First-principles data

compound, system, functional, remark, result
F-43m 3C-SiC with Zn impurities filling 3.12% of the C sites (N_Zn = 1.5×10²¹ cm⁻³), "periodic array of neutral dopants, at the undoped r2SCAN lattice, no spin-orbit coupling", LAK on r2SCAN geometries, not checked against measurements; the valence band edge is ill-defined, calculated mean energy of the lowest majority-spin impurity band in the gap (above the valence band edge) 1.02 eV; calculated bottom of the lowest majority-spin impurity band in the gap (above the valence band edge) 0.87 eV; calculated top of the lowest majority-spin impurity band in the gap (above the valence band edge) 1.49 eV; filling of the lowest majority-spin impurity band in the gap 100 %; share on Zn of the lowest majority-spin impurity band in the gap 30 %; share on Zn's neighbors of the lowest majority-spin impurity band in the gap 29 %
BAs (F-43m) with O on 6.25% of the As sites (2.3×10²¹ cm⁻³), "periodic array of neutral dopants, at the undoped r2SCAN lattice, site symmetry mm2, no spin-orbit coupling", LAK on r2SCAN geometries, not checked against measurements; the valence band edge is ill-defined, calculated mean energy of the lowest majority-spin impurity band in the gap (above the valence band edge) 0.20 eV; calculated bottom of the lowest majority-spin impurity band in the gap (above the valence band edge) 0.01 eV; calculated top of the lowest majority-spin impurity band in the gap (above the valence band edge) 0.34 eV; filling of the lowest majority-spin impurity band in the gap 100 %; share on O of the lowest majority-spin impurity band in the gap 6 %; share on O's neighbors of the lowest majority-spin impurity band in the gap 47 %
"InAlP2(P-4m2):O_P 6.25%, 1.4×10²¹ cm⁻³", "ordered alloy, periodic array of neutral dopants, at the undoped r2SCAN lattice, no spin-orbit coupling", r²SCAN, not checked against measurements, calculated mean energy of the lowest majority-spin impurity band in the gap (above the valence band edge) 0.51 eV; calculated bottom of the lowest majority-spin impurity band in the gap (above the valence band edge) 0.16 eV; calculated top of the lowest majority-spin impurity band in the gap (above the valence band edge) 0.60 eV; filling of the lowest majority-spin impurity band in the gap 100 %; share on O of the lowest majority-spin impurity band in the gap 11 %; share on O's neighbors of the lowest majority-spin impurity band in the gap 40 %
Mo-doped MgZnO2 (Pmc2₁) with 3.12% of the Mg sites replaced by Mo (6.6×10²⁰ cm⁻³), "ordered alloy, periodic array of neutral dopants, at the undoped r2SCAN lattice, site symmetry 1, no spin-orbit coupling", LAK on r2SCAN geometries, "not checked against measurements; another form is close in energy, and other methods may prefer it", calculated mean energy of the lowest majority-spin impurity band in the gap (above the valence band edge) 1.54 eV; calculated bottom of the lowest majority-spin impurity band in the gap (above the valence band edge) 1.43 eV; calculated top of the lowest majority-spin impurity band in the gap (above the valence band edge) 1.66 eV; filling of the lowest majority-spin impurity band in the gap 100 %; share on Mo of the lowest majority-spin impurity band in the gap 75 %; share on Mo's neighbors of the lowest majority-spin impurity band in the gap 17 %